Calculated properties

DFT-r2SCAN gives monoclinic LaNiPtSn2 (P21/m, #11) an absorption of a small sphere in water (400 to 700 nm) of 20 μm²/μm³ and an absorption of a small sphere in water (700 to 1350 nm) of 6.9 μm²/μm³.